Simulation summary

1. beta-TaNO in P21/c, (001) surface, 7.6 Å film: DFT (LDA) CBM depth below vacuum 5.42 eV